Task: estimate the r2SCAN meta-GGA result for Ba₃NbFe₂S₉ [P-3m1].
Answer: V/N 22.2 A^3/atom

Q: What does GGA-PBEsol give for Sc₂Ti₂Ni₇Pd₅ [I-42m] (+1.5% biaxial strain in the (001) plane)?
A: The V/N is 13.3 A^3/atom.

Task: estimate the r2SCAN meta-GGA result for Cd2Hg2S3Se [Pm] (-1.5% biaxial strain in the (010) plane).
Answer: V/N 26.3 A^3/atom

Q: What does DFT-LDA give for Hg₃Zn₃S₂Se₄ [P3m1]?
A: The V/N is 23.6 A^3/atom.